DFT results

compound  space group  method  formation energy per atom [eV/atom]
C₂La₃  P-3m1  rev-vdW-DF2  -0.1